DFT results

Y2PtSi (Amm2), neutral Pt-site vacancy, 24-atom supercell by vdW-DF-cx -> N(E) within ~0.4 eV of EF 0.638 states/eV per atom
Ag2CuAl4 (Imm2), neutral Ag vacancy (next to 2 Ag, 9 Al and 1 Cu), 35-atom cell by DFT (PBEsol) -> N(E) within ~0.4 eV of EF 0.342 states/eV per atom
Mg5Zn (P4/mmm), neutral O interstitial, 54-atom cell by HSE12s -> N(E) within ~0.4 eV of EF 0.344 states/eV per atom
Ir8In (I4/mmm) by r2SCAN meta-GGA -> N(E) within ~0.4 eV of EF 1.092 states/eV per atom
Mg2Zr2Ti (I4/mmm) by r²SCAN+SOC -> N(E) within ~0.4 eV of EF 0.689 states/eV per atom
YPd4Ga8 (C2/m), neutral Ga vacancy (14-fold site), 26-atom cell by HSE12s -> N(E) within ~0.4 eV of EF 0.307 states/eV per atom
Ti4SnSiN2 (P-6m2) by HISS -> N(E) within ~0.4 eV of EF 0.416 states/eV per atom
Mn2FePdNi8 (Amm2), neutral Ni-site vacancy (site 4 of 5), 24-atom supercell by DFT (PBEsol) -> N(E) within ~0.4 eV of EF 1.022 states/eV per atom, spin polarization near EF -4.99 %, net spin magnetic moment per cell 28.27 μ_B, maximum local spin moment 3.317 μ_B
CaAu2In2 (P-1), Tl on the In site (5-fold site), substituted fraction x = 1/12 by r²SCAN+SOC -> N(E) within ~0.4 eV of EF 0.297 states/eV per atom
Ca2Cu3Ga (P6_3/mmc) by HSE06 hybrid DFT -> N(E) within ~0.4 eV of EF 0.343 states/eV per atom
Pt7Al (Fm-3m), Hg on the Al site, substituted fraction x = 1/4 by BEEF-vdW -> N(E) within ~0.4 eV of EF 1.062 states/eV per atom
pentamolybdenum trisilicide (Mo5Si3) (C2/c) by r2SCAN meta-GGA -> N(E) within ~0.4 eV of EF 0.635 states/eV per atom
Y5Sb3 (P6_3/mcm), Lu on the Y site (15-fold site), substituted fraction x = 1/20 by SOGGA11 -> N(E) within ~0.4 eV of EF 0.818 states/eV per atom
BaAgBi (P-6m2) by HISS -> N(E) within ~0.4 eV of EF 0.052 states/eV per atom
Sr2RuCo3Ge4 (C222), Ir on the Co site (site 2 of 3), substituted fraction x = 1/9 by r²SCAN+rVV10 -> N(E) within ~0.4 eV of EF 0.506 states/eV per atom
LaRhSn5 (P4/mmm), Sb substituting for Sn (11-fold site), 1 in 20 by optPBE-vdW (remark: doubtful: the cells may differ in a second way, such as a distortion that only some of them made, so their differences needn't come from the stated change) -> N(E) within ~0.4 eV of EF 0.465 states/eV per atom
TaMoN (P4/nmm), Zr on the Mo site, substituted fraction x = 1/8 by GAM -> N(E) within ~0.4 eV of EF 0.331 states/eV per atom
MgSc2Al9 (P4/mmm), neutral Al-on-Mg antisite defect, 48-atom supercell by DFT (PBEsol) -> N(E) within ~0.4 eV of EF 0.394 states/eV per atom
L12 TiPt3 (Pm-3m), Sc substituting for Pt, 1 in 24 by HSE12s -> N(E) within ~0.4 eV of EF 0.454 states/eV per atom
Ti3Ru (P4/mmm), Ta on the Ti site (14-fold site), substituted fraction x = 1/24 by r2SCAN meta-GGA -> N(E) within ~0.4 eV of EF 1.076 states/eV per atom
HfNbCN (P3m1), neutral Hf-site vacancy (next to 6 N), 32-atom supercell by r2SCAN meta-GGA -> N(E) within ~0.4 eV of EF 0.308 states/eV per atom
BaO2F (R3m), S substituting for O (4-fold site), 1 in 16 by r2SCAN meta-GGA -> N(E) within ~0.4 eV of EF 0.638 states/eV per atom
Nb2B3 (Cmcm) by optB88-vdW -> N(E) within ~0.4 eV of EF 0.292 states/eV per atom
NiAs-type AuSn, As on the Au site, substituted fraction x = 1/16 by r²SCAN+SOC -> N(E) within ~0.4 eV of EF 0.366 states/eV per atom